Simulation summary

Rb4H3Cl (Im-3m, cubic), ion: H, by: vacancy, directions: 3
functional: r2SCAN+rVV10 (on a learned potential's structures, which DFT didn't relax again where its forces were small, with any size correction from that potential's own relaxations)
migration barrier for H by vacancies in all three directions: 0.07 eV

Rb2RaH4 (I-42d), ion: H, by: vacancy, directions: 3
functional: r2SCAN+rVV10 (on a learned potential's structures, which DFT didn't relax again where its forces were small, with any size correction from that potential's own relaxations)
migration barrier for H by vacancies in all three directions: 0.18 eV